First-principles data

crystal  space group  system  functional  remark  result
gas-phase dissociative electron attachment e⁻ + MgPh2 → MgPh + Ph⁻  -  -  B2GP-PLYP-D3(BJ)//ωB97X-D3(BJ)  not checked against measurements  thermodynamic threshold energy at 0 K 2.03 eV
amorphous gallium zinc oxide with an atomic Ga:Zn ratio of 1:2  -  Zn atom (bonded to 4 O; 3.50 Å from the defect) at interstitial H (charge -1; as a hydroxyl; nearest metals Zn at 2.5 Å, Ga at 2.5 Å, Zn at 2.6 Å, Ga at 2.7 Å and Zn at 2.8 Å)  HSE06 on r2SCAN geometries  such values missed their lab check; a learned potential made the glass; it may ionize in a larger cell; metals trap two of the electrons, and in HSE06 such forms are almost never as stable as charge +1  QCC C_Q for Zn-67 18.4 MHz
one Mn atom on free-standing monolayer 1T-SnS2 with one S vacancy in the upper face  -  -  HSE06+rVV10 on r2SCAN+rVV10 geometries  the same calculation in r2SCAN+rVV10 missed its lab check; a lower state that displaces an atom of the sheet isn't counted  E$_{ads}$ at the most favorable site, referenced to the isolated atom, positive for binding 3.46 eV; energy at the most stable site relative to an adatom on the pristine sheet -0.63 eV
Si$_3$H$_8$ on Si-terminated tetragonal MoSi$_2$(112) with 8.1 preadsorbed Cl atoms per nm²  -  supercell area of 1.24 nm²  rev-vdW-DF2  the surface itself rearranges; the layer has a lower arrangement that the search missed; may include a further rebuilding of the surface  total net Bader charge summed over the adsorbate atoms 0.03 e; ΔΦ$_{ads}$ -0.01 eV; maximum harmonic vibrational wavenumber of the adsorbate 2174 cm⁻¹
substitutional Mo at a top-layer Co site of the Co/Si-terminated CoSi$_2$(110) surface  -  -  BEEF-vdW on rescaled rev-vdW-DF2 geometries  the same calculation in rev-vdW-DF2 missed its lab check on pure metals; reference state: metastable, as the impurity lies lower away from the site  E$_{seg}$ (vs. equivalent site 3.8 Å deep, negative when this site is preferred) -0.72 eV
MoS$_2$ monolayer with 11.5 added O atoms/nm²  -  recoil ejection of SO2 from the surface, outward normal recoil of the entire SO$_2$ group, E = 2.747 eV (2 S-O bonds to the substrate, S depth 3.55 Å from the topmost atom), 1.40 nm² lateral cell, 0 K, 1 trajectory, ejected fragment = kicked atoms + ligands carried along − any that split off  r2SCAN molecular dynamics  may be off, as the trajectory didn't conserve energy well  spin moment integrated in the departing fragment's atomic spheres at 377.03 fs 0.00 Bohr magnetons
α-cristobalite SiO$_2$(101) with a single-silanol surface concentration of 4.9 × 10¹⁴ cm⁻²  -  reaction Mg-O-H* + TiCl4 → Mg-O-TiCl3* + HCl (next cycle's ligand exchange; following O-H* + MgCp2 → O-Mg(C5H5)* + CpH and then O-Mg(C5H5)* + H2O → O-Mg(OH)* + CpH; the grafted Mg is bonded to two O and one OH of the surface), cell area 1.63 nm²  RPBE//r2SCAN+rVV10  r2SCAN+rVV10 missed its lab check on barriers; other bonds change too; the reference surface relaxed to a lower form; the starting fragment isn't quite the equation's  intrinsic activation energy (adsorbed state to transition state) 0.47 eV; maximum rise in energy from any state to a later one on the full reaction and desorption profile 0.47 eV
Ga_As near the interface of Al$_2$O$_3$-capped, cation-terminated In$_{0.5}$Ga$_{0.5}$As(001)  -  8.0 Å from interface 1 toward the In$_{0.5}$Ga$_{0.5}$As bulk, top cation-terminated (001) In$_{0.5}$Ga$_{0.5}$As/Al$_2$O$_3$ boundary, bonds to 2 Ga + 2 In  HSE06  one site in one model; one charge is only metastable; this method missed its lab check  vertical trap level above E$_V$ of In$_{0.5}$Ga$_{0.5}$As, charge state +2 → +1 -0.10 eV; lattice relaxation energy following the vertical +2 → +1 transition 0.24 eV; mass-weighted structural difference between the equilibrium geometries in charge states +2 and +1 3.8 amu^½ Å
loss of one H atom from adsorbed HCHO to the Mo(110) surface, leaving HCO* and H*, at an iodine precoverage of 6.2 atoms per nm²  -  supercell area of 1.12 nm²  RPBE//rev-vdW-DF2  any barrier to entering the layer is left out  transition-state energy referenced to the vapor-phase reactant 0.05 eV
intermediate of the gas-phase ligand exchange Ir(hfac)(CO)2 + AlCl3 → IrCl(CO)2 + Al(hfac)Cl2  -  singlet, with both the old and the new bonds; hfac: hexafluoroacetylacetonate  ωB97X-D3(BJ)  -  separation of the aluminum and oxygen atoms between which the reaction forms a bond 1.79 Å; Mayer bond order for the aluminum–oxygen bond established in the course of the reaction 0.79
amorphous Ru$_{50}$Zr$_{50}$ with one Ru atom replaced by Nb  -  sample mean, one value per site  PBEsol on r2SCAN geometries  the same calculation in r2SCAN missed its lab check; a learned potential made the glass; some hops differ from the host atom's; sites were chosen for an easy hop of the host's atom  ΔE$_a$ vs Ru self-diffusion, vacancy hop (barrier difference − binding) 0.47 eV
amorphous Hf2Si2O5N2  -  one N2 molecule, at one cell's bottleneck, centred 1.81 Å from the nearest atom of the undisturbed glass, closest contact N to Hf 2.11 Å  PBE0-D3(BJ) on r2SCAN+rVV10 geometries  not checked against measurements; a learned potential made the glass; bonds of the glass change; for the intact gas, which may also react with the glass  gas permeation barrier, taken as the maximum insertion energy along the easiest path through the glass with respect to the free gas 4.12 eV; activation energy for diffusion, from the most stable site to the top of the easiest path through the glass 3.13 eV
product complex (PC) for the ligand exchange SnHCl$_3$(g) + AlH$_3$(g) → SnH$_2$Cl$_2$(g) + AlH$_2$Cl(g)  -  singlet spin state  PW6B95-D3(BJ)//ωB97X-D3(BJ)  not checked against measurements  relative enthalpy at 298 K (vs. separated reactants) -147.1 kJ mol⁻¹
the aqueous cleavage of the Sn-O bond of Sn(OH)3-OSn(OH)3 (a cluster model of SnO2) by HF with H3O⁺  -  3 further explicit waters, etchant at 1 mol/L, its parts already together, an alternative to the lowest path found, a path on which the metal first binds the new group  ωB97M-V/C-PCM//B3LYP-D4  this method missed its lab check; the metal has fewer neighbors than in many solids, so may react far more easily than its film; the metal may hold too few waters; ωB97M-V's barriers on metals are below measured ones; forms with a further bridge, which can be much lower, were left out  effective activation Gibbs energy at 25 °C (maximum rise above the lowest preceding minimum, reactants included) 46.1 kJ mol⁻¹
Ru2Al3  I4/mmm  Mo migration by the vacancy mechanism, on Ru's site, paired with a vacancy of Ru  optB86b-vdW on r2SCAN geometries  not checked against measurements; an upper bound; activation energies built on it missed their lab check  in-plane migration barrier, (001) plane 3.06 eV; upper-bound activation energy for migration in three dimensions 7.17 eV; maximum saddle-point energy of the dopant-moving jumps, with the lowest dopant–vacancy pair as zero 2.48 eV
amorphous In-Ga-Zn-O (In:Ga:Zn = 2:1:1)  -  In atom (bonded to 4 O at 2.01 to 2.11 Å), pristine, quenched model 8  r2SCAN  such values missed their lab check, which had only other elements; a learned potential made the glass  quadrupole coupling constant C_Q of ¹¹⁵In -188 MHz; asymmetry η$_Q$ of the quadrupole coupling tensor 0.79